- Rh2O3 [Pbcn], (010) surface, 7.7 Å film: GGA-PBEsol surface energy 1.8 J/m2